Computed values

With GGA-PBEsol, we obtain for a neutral Ti-on-Cr antisite in Cr3GaTiSe8 in R3m (26-atom cell) a density of states within about 0.4 eV of the Fermi level of 0.270 states/eV per atom, a spin polarisation near the Fermi level of -20.90 %, a net spin moment of the cell of 14.03 μB and a largest spin moment on one atom of 2.743 μB.